DFT results

the reaction RuO(EtCp)* → Ru(EtCp)* + O* on Ru(10-15) | RPBE//rev-vdW-DF2 | forward activation barrier from the adsorbed reactant 0.26 eV